HSEsol run on Cl3Li2N3NaSc3 [Cm], (0 1 0)-oriented surface, 5.0 Å thick finished: electron affinity = 2.45 eV
r²SCAN run on S2SeSnTeW [P3m1], neutral Te-on-Se antisite defect, vs. pure elements, 24 atoms/cell (remark: doubtful: it includes the strain energy of another functional's geometry) finished: formation energy = 1.18 eV